DFT results

According to r2SCAN meta-GGA, a Si atom occupying an As lattice site (SiAs) in cubic Ti4As3 [#220] (sublattice concentration 1/12) has a substitution energy of 0.61 eV.